Calculated properties

With PBE0-D3(BJ), we obtain for the gas-phase reaction InH2Br → InH2 + Br a In-Br distance to the leaving ligand in the reactant of 2.481 Å, a total Wiberg-Mayer bond order to the leaving ligand of 0.97, a relaxed force constant of the bond that breaks of 168 N/m, a Bader charge on the leaving ligand in the reactant of -0.57 e and an electronic dissociation energy to unrelaxed fragments of 383 kJ/mol.